Simulation summary

α-cristobalite SiO2(101) with 4.9 Si-H per nm², recoil ejection of SiH from the surface, T = 0 K, supercell area 1.63 nm², one trajectory following a 23.13 eV outward normal recoil of the whole SiH species, with its Si atom 1.35 Å deeper than the topmost atom and 3 Si–O bonds to the surface
functional: r2SCAN molecular dynamics
Ek of SiH normal to the surface (t = 55.09 fs): 1.91 eV
Ek of SiH normal to the surface (t = 69.96 fs): 1.49 eV
Ek of SiH normal to the surface (t = 86.58 fs): 1.28 eV